Compound; Space group; Method; Atomic volume [Å³ per atom]
orthorhombic YSc2Si4; Immm; r2SCAN; 18.4